Relaxed structures from a DFT study of CNH adsorbed on Al/Ru-terminated RuAl(110)

They can include metastable forms and reference structures, such as a clean host or a free molecule. Learned potentials proposed many of the starting structures, and made any amorphous part.

A slab (Al32CHNRu32), relaxed in rev-vdW-DF2 with the first 32 atoms held:
67
Lattice="10.3674 0 0 -3.4558 9.7744 0 0 0 22.5" pbc="T T F"
Ru 0.864 1.222 6
Al 3.456 1.222 6
Ru 6.048 1.222 6
Al 8.639 1.222 6
Al 0 3.665 6
Ru 2.592 3.665 6
Al 5.184 3.665 6
Ru 7.776 3.665 6
Ru -0.864 6.109 6
Al 1.728 6.109 6
Ru 4.32 6.109 6
Al 6.912 6.109 6
Al -1.728 8.553 6
Ru 0.864 8.553 6
Al 3.456 8.553 6
Ru 6.048 8.553 6
Al 0 0 8.116
Ru 2.592 0 8.116
Al 5.184 0 8.116
Ru 7.776 0 8.116
Ru -0.864 2.444 8.116
Al 1.728 2.444 8.116
Ru 4.32 2.444 8.116
Al 6.912 2.444 8.116
Al -1.728 4.887 8.116
Ru 0.864 4.887 8.116
Al 3.456 4.887 8.116
Ru 6.048 4.887 8.116
Ru -2.592 7.331 8.116
Al 0 7.331 8.116
Ru 2.592 7.331 8.116
Al 5.184 7.331 8.116
Ru 0.865 1.217 10.214
Al 3.457 1.238 10.213
Ru 6.051 1.215 10.209
Al 8.639 1.22 10.226
Al -0.006 3.657 10.239
Ru 2.569 3.684 10.213
Al 5.177 3.654 10.201
Ru 7.771 3.664 10.214
Ru -0.839 6.093 10.213
Ru 4.328 6.115 10.211
Al 6.927 6.115 10.213
Al -1.737 8.542 10.201
Ru 0.867 8.563 10.211
Al 3.455 8.551 10.166
Ru 6.04 8.553 10.209
Al 1.738 6.123 10.259
Ru 2.536 0.02 12.284
Al 6.926 2.381 12.344
Ru 9.491 2.426 12.318
Al 1.724 2.464 12.345
Ru 4.318 2.461 12.305
Ru 6.085 4.841 12.284
Al -1.707 4.89 12.345
Al 3.52 4.886 12.279
Ru -2.575 7.335 12.306
Al -0.022 7.391 12.279
Ru 4.248 9.672 12.29
Al 6.848 9.766 12.344
Al 5.118 0.024 12.351
Ru 0.87 4.896 12.445
Al 5.228 7.276 12.352
Ru 2.607 7.352 12.468
C 1.84 6.269 13.83
N 1.239 5.416 14.532
H 1.144 5.308 15.541

A slab (Al32CHNRu32), relaxed in rev-vdW-DF2 with the first 32 atoms held:
67
Lattice="10.3674 0 0 -3.4558 9.7744 0 0 0 22.5" pbc="T T F"
Ru 0.864 1.222 6
Al 3.456 1.222 6
Ru 6.048 1.222 6
Al 8.639 1.222 6
Al 0 3.665 6
Ru 2.592 3.665 6
Al 5.184 3.665 6
Ru 7.776 3.665 6
Ru -0.864 6.109 6
Al 1.728 6.109 6
Ru 4.32 6.109 6
Al 6.912 6.109 6
Al -1.728 8.553 6
Ru 0.864 8.553 6
Al 3.456 8.553 6
Ru 6.048 8.553 6
Al 0 0 8.116
Ru 2.592 0 8.116
Al 5.184 0 8.116
Ru 7.776 0 8.116
Ru -0.864 2.444 8.116
Al 1.728 2.444 8.116
Ru 4.32 2.444 8.116
Al 6.912 2.444 8.116
Al -1.728 4.887 8.116
Ru 0.864 4.887 8.116
Al 3.456 4.887 8.116
Ru 6.048 4.887 8.116
Ru -2.592 7.331 8.116
Al 0 7.331 8.116
Ru 2.592 7.331 8.116
Al 5.184 7.331 8.116
Ru 0.889 1.206 10.213
Ru 6.056 1.228 10.211
Al 8.655 1.228 10.214
Al -0.009 3.655 10.201
Ru 2.595 3.676 10.211
Al 5.183 3.665 10.165
Ru 7.768 3.666 10.209
Ru -0.863 6.104 10.214
Al 1.728 6.126 10.214
Ru 4.322 6.102 10.209
Al 6.91 6.107 10.226
Al -1.734 8.544 10.239
Al 3.449 8.541 10.201
Ru 0.841 8.571 10.213
Ru 6.043 8.552 10.214
Al 3.466 1.236 10.259
Al 0.021 0.003 12.345
Ru -0.847 2.448 12.305
Al 1.706 2.504 12.278
Ru 5.975 4.785 12.29
Ru 0.808 4.907 12.284
Al 8.575 4.88 12.344
Ru 2.59 7.348 12.305
Al 5.197 7.268 12.344
Ru 7.763 7.314 12.318
Al -0.004 7.352 12.345
Ru 4.357 9.729 12.284
Al 1.791 9.773 12.279
Ru 2.598 0.009 12.445
Al 6.956 2.389 12.351
Al 3.389 4.912 12.351
Ru 4.335 2.466 12.467
C 3.569 1.383 13.829
N 2.967 0.532 14.533
H 2.881 0.418 15.542

A slab (Al32CHNRu32), relaxed in rev-vdW-DF2 with the first 32 atoms held:
67
Lattice="10.3674 0 0 -3.4558 9.7744 0 0 0 22.5" pbc="T T F"
Ru 0.864 1.222 6
Al 3.456 1.222 6
Ru 6.048 1.222 6
Al 8.639 1.222 6
Al 0 3.665 6
Ru 2.592 3.665 6
Al 5.184 3.665 6
Ru 7.776 3.665 6
Ru -0.864 6.109 6
Al 1.728 6.109 6
Ru 4.32 6.109 6
Al 6.912 6.109 6
Al -1.728 8.553 6
Ru 0.864 8.553 6
Al 3.456 8.553 6
Ru 6.048 8.553 6
Al 0 0 8.116
Ru 2.592 0 8.116
Al 5.184 0 8.116
Ru 7.776 0 8.116
Ru -0.864 2.444 8.116
Al 1.728 2.444 8.116
Ru 4.32 2.444 8.116
Al 6.912 2.444 8.116
Al -1.728 4.887 8.116
Ru 0.864 4.887 8.116
Al 3.456 4.887 8.116
Ru 6.048 4.887 8.116
Ru -2.592 7.331 8.116
Al 0 7.331 8.116
Ru 2.592 7.331 8.116
Al 5.184 7.331 8.116
Ru 0.859 1.229 10.214
Al 3.457 1.219 10.211
Ru 6.042 1.225 10.204
Al 8.63 1.21 10.189
Ru 2.586 3.668 10.215
Al 5.183 3.667 10.216
Ru 7.781 3.665 10.214
Ru -0.862 6.106 10.215
Al 1.734 6.12 10.184
Ru 4.322 6.107 10.204
Al 6.907 6.111 10.211
Al -1.729 8.555 10.216
Ru 0.859 8.555 10.204
Al 3.455 8.554 10.231
Ru 6.05 8.55 10.205
Al 0 3.669 10.252
Ru 2.603 0.004 12.306
Ru 7.805 0.046 12.303
Al 1.761 2.423 12.308
Ru 4.325 2.427 12.304
Al 6.895 2.46 12.335
Al 3.474 4.868 12.335
Ru 6.042 4.902 12.306
Al 8.603 4.916 12.307
Al -0.028 7.345 12.335
Ru 2.551 7.278 12.298
Ru 7.754 7.334 12.304
Al 5.147 7.352 12.337
Al 1.756 9.75 12.336
Al -3.439 9.768 12.335
Ru -0.863 2.452 12.4
Ru 0.858 4.885 12.412
C -0.017 3.675 13.777
N 0.01 3.728 15.023
H -0.477 3.059 15.629

A slab (Al32CHNRu32), relaxed in rev-vdW-DF2 with the first 32 atoms held:
67
Lattice="10.3674 0 0 -3.4558 9.7744 0 0 0 22.5" pbc="T T F"
Ru 0.864 1.222 6
Al 3.456 1.222 6
Ru 6.048 1.222 6
Al 8.639 1.222 6
Al 0 3.665 6
Ru 2.592 3.665 6
Al 5.184 3.665 6
Ru 7.776 3.665 6
Ru -0.864 6.109 6
Al 1.728 6.109 6
Ru 4.32 6.109 6
Al 6.912 6.109 6
Al -1.728 8.553 6
Ru 0.864 8.553 6
Al 3.456 8.553 6
Ru 6.048 8.553 6
Al 0 0 8.116
Ru 2.592 0 8.116
Al 5.184 0 8.116
Ru 7.776 0 8.116
Ru -0.864 2.444 8.116
Al 1.728 2.444 8.116
Ru 4.32 2.444 8.116
Al 6.912 2.444 8.116
Al -1.728 4.887 8.116
Ru 0.864 4.887 8.116
Al 3.456 4.887 8.116
Ru 6.048 4.887 8.116
Ru -2.592 7.331 8.116
Al 0 7.331 8.116
Ru 2.592 7.331 8.116
Al 5.184 7.331 8.116
Ru 0.885 1.229 10.243
Al 3.464 1.222 10.23
Ru 6.05 1.228 10.222
Al 8.646 1.216 10.203
Al -0.007 3.668 10.203
Ru 2.588 3.658 10.238
Al 5.186 3.683 10.15
Ru 7.775 3.664 10.208
Ru -0.868 6.107 10.209
Al 1.729 6.115 10.204
Ru 4.315 6.108 10.215
Al 6.909 6.105 10.223
Al -1.726 8.545 10.214
Al 3.453 8.545 10.21
Ru 6.042 8.545 10.199
Ru 0.858 8.559 10.221
Al 0.016 0.006 12.301
Ru 9.444 2.476 12.289
Ru 5.985 4.813 12.285
Ru 0.804 4.94 12.29
Ru 2.585 7.316 12.311
Ru 7.753 7.344 12.303
Al -0.02 7.362 12.348
Al 1.808 9.737 12.323
Ru 4.367 9.743 12.296
Ru 2.67 0.002 12.378
Al 6.941 2.399 12.368
Al 1.593 2.545 12.394
Ru 4.378 2.466 12.374
Al 3.401 4.885 12.351
Al 8.57 4.911 12.355
Al 5.185 7.29 12.353
C 3.295 1.527 13.596
N 2.034 1.43 14.038
H 1.793 1.216 15.01

A slab (Al32CHNRu32), relaxed in rev-vdW-DF2 with the first 32 atoms held:
67
Lattice="10.3674 0 0 -3.4558 9.7744 0 0 0 22.5" pbc="T T F"
Ru 0.864 1.222 6
Al 3.456 1.222 6
Ru 6.048 1.222 6
Al 8.639 1.222 6
Al 0 3.665 6
Ru 2.592 3.665 6
Al 5.184 3.665 6
Ru 7.776 3.665 6
Ru -0.864 6.109 6
Al 1.728 6.109 6
Ru 4.32 6.109 6
Al 6.912 6.109 6
Al -1.728 8.553 6
Ru 0.864 8.553 6
Al 3.456 8.553 6
Ru 6.048 8.553 6
Al 0 0 8.116
Ru 2.592 0 8.116
Al 5.184 0 8.116
Ru 7.776 0 8.116
Ru -0.864 2.444 8.116
Al 1.728 2.444 8.116
Ru 4.32 2.444 8.116
Al 6.912 2.444 8.116
Al -1.728 4.887 8.116
Ru 0.864 4.887 8.116
Al 3.456 4.887 8.116
Ru 6.048 4.887 8.116
Ru -2.592 7.331 8.116
Al 0 7.331 8.116
Ru 2.592 7.331 8.116
Al 5.184 7.331 8.116
Ru 0.853 1.228 10.212
Al 3.446 1.211 10.21
Ru 6.04 1.227 10.209
Al 8.632 1.212 10.211
Al 0.004 3.671 10.219
Ru 2.596 3.663 10.222
Al 5.191 3.678 10.21
Ru 7.785 3.657 10.211
Ru -0.867 6.111 10.222
Al 1.724 6.104 10.217
Ru 4.311 6.117 10.211
Al 6.905 6.096 10.21
Ru 0.874 8.547 10.211
Ru 6.056 8.547 10.209
Al -1.718 8.563 10.21
Al 3.463 8.563 10.21
Ru 2.592 0 12.311
Al 5.18 0.001 12.339
Al 1.723 2.45 12.347
Ru 4.326 2.44 12.282
Al 6.91 2.446 12.339
Ru 9.486 2.418 12.29
Al -1.723 4.884 12.348
Al 3.446 4.891 12.346
Ru 6.046 4.886 12.311
Al 0.007 7.325 12.346
Al 5.187 7.327 12.34
Ru 7.771 7.335 12.282
Ru 2.61 7.356 12.289
Al -3.453 9.773 12.34
Ru 4.319 9.773 12.308
Ru 0.859 4.884 12.46
C 0.874 4.86 14.353
N 0.824 4.765 15.552
H 1.191 5.277 16.345
